Simulation summary

aqueous cleavage of the Si-Ge bond of Si(OSiH3)3-GeH3 (a cluster model of SiGe under its native oxide) by F⁻, with 3 extra explicit water molecules and 1 M etchant, via an associative route / r2SCAN-D4/SMD//B3LYP-D4 (remark: this method missed its lab check) / ΔG(isolated reactants → H-transfer TS4) at 25 °C 21.4 kJ/mol / ΔG(separated reactants → product complex) at 25 °C -70.7 kJ/mol
monoclinic ZrO$_{2}$($\bar{1}$11), hydroxylated (4.5 bridging OH per nm²), MoO2Cl2 adsorbed on a full inhibitor layer of ethanol (bound by EtOH + OH* → C2H5O* + H2O; 4.5 per nm²), less one molecule per cell,, 1.33 nm² supercell, gas pressure 10 Pa / transition-state theory on rev-vdW-DF2//r2SCAN+rVV10 (remark: not checked against measurements; with estimated vibrations) / log10 of the equilibrium fractional coverage by the intact molecule at 400 °C, ignoring reactions -2.4
OSG (SiCOH) with two methyl groups per three Si atoms (modeled as Si$_{27}$C$_{18}$O$_{45}$H$_{54}$), one H2 molecule, at one supercell's bottleneck, ringed by 11 Si and 11 O atoms and centred 1.8 Å from the nearest atom of the empty host, with a closest H–O contact of 2.29 Å / transition-state theory on r2SCAN+rVV10 (remark: not checked against measurements; the glass is a bond-switching model; the top is approximate, as no saddle converged; uncertain by an order of magnitude or more; a real film may be far more permeable) / decimal logarithm of the permeability P (mol m⁻¹ s⁻¹ Pa⁻¹) of that simulation cell in the dilute-gas limit at 25 °C -18.8 / decimal logarithm of the permeability P (mol m⁻¹ s⁻¹ Pa⁻¹) of that simulation cell in the dilute-gas limit at 200 °C -16.5 / decimal logarithm of the permeability P (mol m⁻¹ s⁻¹ Pa⁻¹) of that simulation cell in the dilute-gas limit at 400 °C -15.4
monoclinic ZrO$_{2}$, space group P21/c, doped with scandium (6.25% of cation sites) and containing 1.56% compensating oxygen vacancies, fully relaxed, single Zr$_{30}$Sc$_{2}$O$_{63}$ SQS / r²SCAN (remark: not checked against measurements) / mean electronic dielectric constant 4.80
gaseous SeMe(vinyl), name: methyl(vinyl)selenium / binary-encounter-Bethe (BEB) theory on Hartree-Fock orbitals with an ωB97M-V threshold (remark: not checked against measurements) / electron-impact total ionization cross section (TICS) at 70 eV 12.0 Å² / electron-impact total ionization cross section (TICS) at 100 eV 11.4 Å² / electron-impact total ionization cross section (TICS) at 200 eV 8.72 Å² / electron-impact total ionization cross section (TICS) at 500 eV 4.98 Å² / electron-impact total ionization cross section (TICS) at 1000 eV 2.99 Å²
Cu(111) surface carrying 9.1 adsorbed sulfur atoms per nm², with no termination before adsorption, 0.66 nm^2 surface supercell / r2SCAN+rVV10 (remark: a rebuilt layer, which a real surface needn't reach) / average Bader charge, before surface modification, on surface Cu atoms that receive 1 added S 0.01 e / mean net atomic charge (Bader) after modification, surface Cu with 1 added S neighbors 0.12 e / starting mean length of the surviving Cu–Cu back bonds at surface Cu to which 1 added S will be bonded 2.513 Å / ⟨d(Cu–Cu)⟩ of the intact back bonds after modification for surface Cu bonded to 1 of the added S atoms 2.530 Å
Hf(OMe)4 adsorbed on diamond(100)-(2×1), with one H on each dimer atom, adsorbed without dissociation, 0.99/nm² / r2SCAN+rVV10 (remark: not checked against measurements; counts from the monomer, though the vapour can be largely dimers) / E$_{ads}$ (negative for stable adsorption) -0.57 eV
wurtzite AlN (P63mc), Sn on Al's site, charge +1, no free-carrier scattering, 1e20 defects/cm³ / r2SCAN + T-matrix and Boltzmann transport (remark: this method missed its lab check on dopants that give free carriers; the defect's scattering is probably a little low) / average rate of phonon scattering by defects at 2 THz from bond-stiffness changes alone 0.056 ns⁻¹ / average rate of phonon scattering by defects at 3 THz from bond-stiffness changes alone 0.38 ns⁻¹ / average rate of phonon scattering by defects at 4 THz from bond-stiffness changes alone 1.5 ns⁻¹ / average rate of phonon scattering by defects at 6 THz from bond-stiffness changes alone 15 ns⁻¹ / average rate of phonon scattering by defects at 8 THz from bond-stiffness changes alone 51 ns⁻¹ / average rate of phonon scattering by defects at 12 THz from bond-stiffness changes alone 17 ns⁻¹
TiC (Fm-3m), H trapped at a vacancy of C, H next to 6 Ti / r²SCAN (remark: rough, from a coarse k-mesh) / Ω$_{rel}$ 0.0 Å3
gas-phase dissociative electron attachment e⁻ + Ru(C6H6)(cod) → Ru(cod)⁻ + C6H6, cod: 1,5-cyclooctadiene / r2SCAN-D4//ωB97X-D3(BJ) (remark: not checked against measurements) / E$_{th}$ (thermochemical, 0 K) 2.26 eV
InGaZnO$_{4}$ in a low-density amorphous state at 5.24 g/cm³, Ga atom (neighbours O at 1.84, 1.89, 1.97 and 2.15 Å; H at 1.65 Å; nearest metal In at 3.03 Å; 1.65 Å from the defect) at an O vacancy holding one H (charge -1; as H on metal; the missing O was bonded to 1 In, 1 Ga and 1 Zn; nearest metals Ga at 1.7 Å, Zn at 1.9 Å, Zn at 2.9 Å, In at 3.2 Å and In at 3.6 Å) / HSE06 on r2SCAN geometries (remark: such values missed their lab check; a learned potential made the glass; it may ionize in a larger cell; metals trap two of the electrons, and in HSE06 such forms are almost never as stable as charge +1; the sign means little, as η is near 1) / gallium-71 quadrupolar coupling C_Q -12.3 MHz / electric field gradient asymmetry parameter 0.81
wurtzite GaN (P63mc), B on Ga's site next to a vacancy of Ga, charge 0, spin 3/2, about C1 symmetry, nucleus: N with 1 B at 1.60 Å and 2 Ga at 1.99 to 2.00 Å, with the most spin / PBEsol on HSE06 geometries / ¹⁴N isotropic hyperfine coupling constant 7.99 MHz / dipolar hyperfine coupling T of ¹⁴N (A∥ = A$_{iso}$ + 2T) 10.8 MHz / e²Qq/h (¹⁴N) 2.58 MHz / spin-up minus spin-down electron count in the atom's Voronoi cell 0.703 electrons
ruthenium (Ru) (P6$_{3}$/mmc), isolated 2.99 nm thick (0001) slab, 14-atomic-layer slab, ordered O adsorption on the top side at a coverage of 7.9 × 10¹⁴ atoms/cm², conduction along [11$\bar{2}$0] at 300 K / r²SCAN (remark: not checked against measurements; a slightly lower magnetic state may exist) / ballistic conductance per unit width at E − E$_{F}$ = -0.2 eV 48.4 G₀/nm / ballistic conductance per unit width at E − E$_{F}$ = -0.1 eV 48.8 G₀/nm / ballistic conductance per unit width at E − E$_{F}$ = +0.1 eV 50.6 G₀/nm / ballistic conductance per unit width at E − E$_{F}$ = +0.2 eV 51.4 G₀/nm
Mo(NH$_{3}$)F on Mo/N-terminated β-Mo$_{2}$N(001) / r2SCAN+rVV10//rev-vdW-DF2 (remark: the same calculation in rev-vdW-DF2 missed its lab check) / E$_{f}$ (vs. Mo(s), HF(g), NH$_{3}$(g), H$_{2}$(g)) -1.22 eV
layered hexagonal phase of Al$_{0.75}$Sc$_{0.25}$N with an yttrium cation fraction of 16.7%, constrained to stay flat, epitaxial constraint: wurtzite-phase (0001), biaxial strain -3%, single quasirandom configuration, Al$_{28}$Sc$_{12}$Y$_{8}$N$_{48}$ / r2SCAN+rVV10 / ECN(N) 3.1 / average first-shell bond length of N 1.893 Å
cubic Laves phase YAl$_{2}$, (110)-oriented single crystal, current in the (110) plane at 90° to [1$\bar{1}$0], completely diffuse boundary scattering at the surfaces / r2SCAN + a Boltzmann size-effect model (remark: not checked against measurements; its bulk resistivity comes from a calculation that missed its lab check) / electrical resistivity at T = 295 K for a square cross-section interconnect line with 5 nm width 65.2 uOhm cm / electrical resistivity at T = 295 K for a square cross-section interconnect line with 10 nm width 47.1 uOhm cm / electrical resistivity at T = 295 K for a square cross-section interconnect line with 20 nm width 37.5 uOhm cm
amorphous In-Ga oxide (In:Ga = 1:2), H atom (neighbours In at 1.93 Å (which has 4 O), In at 2.03 Å (4 O); nearest O at 2.77 and 2.79 Å) at an O vacancy holding one H (charge 0; as H on metal; the missing O was bonded to 2 In and 1 Ga; nearest metals In at 1.8 Å, Ga at 1.9 Å, In at 2.4 Å, Ga at 3.2 Å and Ga at 3.3 Å) / HSE06 on r2SCAN geometries (remark: a learned potential made the glass; it may ionize in a larger cell; this form is never the stable one in HSE06) / atomic s spin population ρ$_{s}$ in the PAW sphere 0.042 electrons
unsupported 10-cation-layer slab model of the brookite TiO$_{2}$ (100) surface, bare slab, Miller indices for a 9.2 × 5.4 × 5.1 Å cell / LDA on r2SCAN+rVV10 geometries (remark: not checked against measurements) / surface energy γ (mean of both faces) 1.21 J/m2 / absolute vacuum-level difference between the two surfaces 0.02 eV
HF-assisted hydrolysis of the Si–N bond in the silicon nitride cluster model Si(NHSiH$_{3}$)$_{2}$F-NHSiH$_{3}$ in aqueous solution, with 3 extra explicit water molecules and 1 M etchant, via an associative route / ωB97M-V/SMD//B3LYP-D4 (remark: this method missed its lab check; the change with temperature is unreliable; ωB97M-V's Si-N barriers are far below those from measured etch rates) / Gibbs energy of activation at 80 °C taken as the largest increase from the reactants or any preceding minimum on or off the reaction path 70.5 kJ/mol / log10 of the Eyring rate constant per bond (s⁻¹) at 80 °C and 1 M etchant 2.4
shorted FeCAP made of (001)-oriented Pca21 ZrO$_{2}$ and (111)-oriented, hafnium-terminated HfN electrodes, 8 cation planes thick, rock-salt HfN strained to fit the film, abrupt single-domain model, polarization counted from cubic fluorite, at the interface that the polarization points toward / r2SCAN+rVV10 (remark: not checked against measurements; the film reconstructed here) / N$_{contacts}$/A for O(film)–Hf(electrode) 22.5 per nm² / shortest contact distance between film O and electrode Hf atoms 2.17 Å / interatomic distance averaged over O(film)···Hf(electrode) contacts 2.26 Å / N$_{contacts}$/A for Zr(film)–Hf(electrode) 27.5 per nm² / shortest contact distance between film Zr and electrode Hf atoms 3.00 Å / interatomic distance averaged over Zr(film)···Hf(electrode) contacts 3.44 Å
gaseous CuFCl, name: chlorofluorocopper / ωB97X-D3(BJ) / Cu-F internuclear distance 1.731 Å / Cu-Cl internuclear distance 2.086 Å / Cl–Cu–F angle 180 °
zeta-Fe2N-type divanadium carbide, r2SCAN cell and atomic positions, with b > c > a / HSE / average carrier speed at the Fermi level 3.40 ×10⁵ m/s
AlMe3 adsorbed on bare GaSb(110), coverage 0.63 per nm², intact / r2SCAN+rVV10 / adsorbate net charge from Bader analysis 0.17 e / vacuum level shift ΔE$_{vac}$ due to adsorption -0.20 eV
a-HfO$_{2}$ (6.7 OH/nm²), reaction O-H* + SiH3Me → O-SiH2Me* + H2 (SiH3Me = methylsilane), 1.19 nm² supercell, gas pressure 10 Pa / transition-state theory on optB88-vdW//r2SCAN+rVV10 (remark: r2SCAN+rVV10 missed its lab check on sticking probabilities; one patch of a glass that a learned potential made; other bonds change too) / log10 of the net rate per site in s⁻¹ at 150 °C, ignoring competing reactions -1.3 / log10 of the net rate per site in s⁻¹ at 250 °C, ignoring competing reactions -1.1 / log10 of the net rate per site in s⁻¹ at 350 °C, ignoring competing reactions -1.0 / log10 of the net rate per site in s⁻¹ at 450 °C, ignoring competing reactions -0.9